Calculated properties

NH2 on Mo(110) in the presence of preadsorbed acac (1.7 ligands/nm²), 1.75 nm² cell, acac: acetylacetonate
functional: optB88-vdW//rev-vdW-DF2
remark: the same calculation in rev-vdW-DF2 missed its lab check on clean surfaces; the search may have missed a lower arrangement of the layer; the clean surface's cell may differ in width
change in adsorption energy from the clean surface (positive if weaker): 0.02 eV

CH2OH on the Ru(0001) surface at a cod precoverage of 1.3 molecules nm⁻², 1.59 nm² cell, cod: 1,5-cyclooctadiene
functional: r2SCAN+rVV10//rev-vdW-DF2
remark: the same calculation in rev-vdW-DF2 missed its lab check on clean surfaces; the clean surface's cell may differ in width
change in adsorption energy from the clean surface (positive if weaker): 0.15 eV

SiHI2/CoSi2(111) (Si termination, CO precoverage 3.6 nm⁻²), A = 1.12 nm²
functional: rev-vdW-DF2
remark: this method missed its lab check on clean surfaces; an adsorbed state may be short-lived
change in adsorption energy from the clean surface (positive if weaker): 0.32 eV